Crystal, Symmetry, System, Theory, Result, experiment
PrNiSiN, P4/nmm, -, r²SCAN, theoretical density 6.75 g/cm^3; energy relative to competing phases -49 meV atom⁻¹; total DOS at the Fermi energy 0.44 per eV per atom, -
Th3Te, P4/nmm, -, r²SCAN, theoretical density 10.65 g/cm^3; energy relative to competing phases 170 meV atom⁻¹; cohesion energy 5.47 eV/atom; total DOS at the Fermi energy 1.29 per eV per atom, -
NbMoO4, Pbcn, -, r²SCAN, theoretical density 6.21 g/cm^3; energy relative to competing phases 3 meV atom⁻¹; cohesion energy 6.38 eV/atom, -
La2HfO5, Pnma, -, r²SCAN, theoretical density 6.79 g/cm^3; energy relative to competing phases 33 meV atom⁻¹; cohesion energy 7.33 eV/atom, -
Mo6Hg, P4/nmm, -, r²SCAN, theoretical density 11.14 g/cm^3; energy relative to competing phases 134 meV atom⁻¹; cohesion energy 4.76 eV/atom; total DOS at the Fermi energy 0.71 per eV per atom, -
Cd3B2S6, R-3, -, r²SCAN+rVV10, theoretical density 3.77 g/cm^3; energy relative to competing phases 184 meV atom⁻¹; cohesion energy 3.65 eV/atom, -
Be11NiSe12, Fdd2, -, HSEsol, theoretical density 5.26 g/cm^3; energy relative to competing phases 461 meV atom⁻¹, -
Ce6SiO12, R-3, -, PBEsol, theoretical density 6.69 g/cm^3; energy relative to competing phases 94 meV atom⁻¹; total DOS at the Fermi energy 1.84 per eV per atom, -
Ba4Ti2O7(O2), Pmma, -, r²SCAN+rVV10, theoretical density 5.98 g/cm^3; energy relative to competing phases 14 meV atom⁻¹; cohesion energy 6.11 eV/atom, -
Gd2Ge2O7, P1, -, r²SCAN, theoretical density 6.63 g/cm^3; energy relative to competing phases 8 meV atom⁻¹; cohesion energy 6.02 eV/atom, Gd2Ge2O7 (phase not stated): density = 6.7 g/cm³
Ti8Ta4PtAu11C8, R-3m, -, r²SCAN, theoretical density 13.04 g/cm^3; energy relative to competing phases 33 meV atom⁻¹; cohesion energy 6.06 eV/atom; total DOS at the Fermi energy 0.34 per eV per atom, -
delta′-SrSiO3, -, -, r²SCAN, theoretical density 3.98 g/cm^3; energy relative to competing phases 26 meV atom⁻¹; cohesion energy 6.24 eV/atom, SrSiO3 (hexagonal SrSiO3): density = 3.65 g/cm³ (single crystal)
Ti9S10, P63/mmc, -, r²SCAN+rVV10, theoretical density 4.26 g/cm^3; energy relative to competing phases 45 meV atom⁻¹; cohesion energy 5.59 eV/atom; total DOS at the Fermi energy 0.25 per eV per atom, -
AgIn(CO3)2, R-3, -, r²SCAN+rVV10, theoretical density 4.93 g/cm^3; energy relative to competing phases -53 meV atom⁻¹; cohesion energy 5.25 eV/atom, -
Gd3Si6N11, P4bm, -, r²SCAN, theoretical density 5.48 g/cm^3; energy relative to competing phases -48 meV atom⁻¹; cohesion energy 6.15 eV/atom, -
SbB4As3O16, P-4, -, r²SCAN, theoretical density 3.77 g/cm^3; energy relative to competing phases 51 meV atom⁻¹; cohesion energy 5.19 eV/atom, -
MgMoN2, P63/mmc, -, r²SCAN, theoretical density 6.39 g/cm^3; energy relative to competing phases -222 meV atom⁻¹; cohesion energy 5.30 eV/atom, -
RaGe4O9, Pna21, -, r²SCAN, theoretical density 5.53 g/cm^3; energy relative to competing phases 14 meV atom⁻¹; cohesion energy 5.11 eV/atom, -
GdAg8Hg15BeB7Se32, P-4, -, r²SCAN+rVV10, theoretical density 7.22 g/cm^3; energy relative to competing phases 69 meV atom⁻¹; cohesion energy 2.98 eV/atom, -
CsMgAs, P4/nmm, -, r²SCAN, theoretical density 4.13 g/cm^3; energy relative to competing phases -137 meV atom⁻¹; cohesion energy 2.59 eV/atom, -
Li2BeGeSe4, I-4, -, r²SCAN+rVV10, theoretical density 4.00 g/cm^3; energy relative to competing phases -16 meV atom⁻¹; cohesion energy 3.67 eV/atom, -
YAlO3, R-3c, -, r²SCAN, theoretical density 5.39 g/cm^3; cohesion energy 6.86 eV/atom, "YAlO3 (perovskite, Pnma): density = 5.37 g/cm³ (single crystal)"
Y2NiSi3, Fmmm, -, r²SCAN, theoretical density 4.81 g/cm^3; energy relative to competing phases -24 meV atom⁻¹; cohesion energy 5.39 eV/atom; total DOS at the Fermi energy 0.43 per eV per atom, -
Nb, Im-3m, -, r²SCAN, theoretical density 8.56 g/cm^3; cohesion energy 6.43 eV/atom; total DOS at the Fermi energy 1.419 per eV per atom, "density = 8.57 g/cm³ (at STP), cohesive energy = 725.9 kJ/mol (enthalpy of atomization at 298 K)"
Cu2HgSiS4, Pmn21, -, r²SCAN, theoretical density 5.23 g/cm^3; energy relative to competing phases -2 meV atom⁻¹; cohesion energy 3.59 eV/atom, "density = 5.2271 g/cm³ (orthorhombic, X-ray density)"
CoPt4, I4/mmm, -, r²SCAN, theoretical density 19.18 g/cm^3; energy relative to competing phases 31 meV atom⁻¹; cohesion energy 5.57 eV/atom; total DOS at the Fermi energy 1.04 per eV per atom, -
pyrite-type SnN2, -, -, r²SCAN, theoretical density 7.40 g/cm^3; energy relative to competing phases 358 meV atom⁻¹; cohesion energy 3.93 eV/atom, -
CdZnGe2P4, I-4, -, r²SCAN, theoretical density 4.38 g/cm^3; energy relative to competing phases 12 meV atom⁻¹; cohesion energy 3.20 eV/atom, -
BaMg20B32, P-6m2, no spin, r²SCAN, theoretical density 2.38 g/cm^3; cohesion energy 4.55 eV/atom; total DOS at the Fermi energy 0.269 per eV per atom, -
Y2MnSi4, Amm2, -, r²SCAN, theoretical density 4.40 g/cm^3; energy relative to competing phases 95 meV atom⁻¹; cohesion energy 4.86 eV/atom; total DOS at the Fermi energy 0.39 per eV per atom, -
GdBi7In8S24, Cm, -, r²SCAN+rVV10, theoretical density 5.53 g/cm^3; energy relative to competing phases 34 meV atom⁻¹; cohesion energy 3.62 eV/atom, -
Na2B4N5H, Pnma, -, r²SCAN, theoretical density 2.03 g/cm^3; energy relative to competing phases 28 meV atom⁻¹; cohesion energy 5.44 eV/atom, -